Calculated properties

Formula  Space group  Case  Functional  Remark  Result
Eu3InO  Pm-3m  -  PBEsol  -  density of states within about 0.2 eV of the Fermi energy 3.391 states/eV per atom; degree of spin polarisation around EF 72.76 %; largest single-site spin moment (m_max) 6.655 μB
HfW  Fd-3m  -  r2SCAN+SOC  -  density of states within about 0.2 eV of the Fermi energy 1.004 states/eV per atom; average Fermi velocity 5.458 10⁵ m/s
PtIr  Pmmn  -  r²SCAN  -  density of states within about 0.2 eV of the Fermi energy 1.056 states/eV per atom; average Fermi velocity 4.202 10⁵ m/s; isotropically averaged Drude plasma energy 6.936 eV; ρ × λ (directional average) 5.701 10⁻¹⁶ Ω m²
BaWF6  Fm-3m  +1% uniaxial strain along [001]  r²SCAN  doubtful: the average over energy may be far from the value at the Fermi level itself, and can even change the other way  density of states within about 0.2 eV of the Fermi energy 1.969 states/eV per atom